a-Al₁₉.₈Hf₁₁.₇Zr₅.₁O₆₃.₄ by r2SCAN+rVV10 (remark: a learned potential made the glass) → amorphous limit of thermal conductivity (Cahill–Pohl) at 300 K 1.1 W m-1 K-1, Cahill–Pohl κ_min(T → ∞) 1.3 W m-1 K-1, longitudinal speed of sound 5.92 km s⁻¹, transverse elastic wave velocity 3.10 km s⁻¹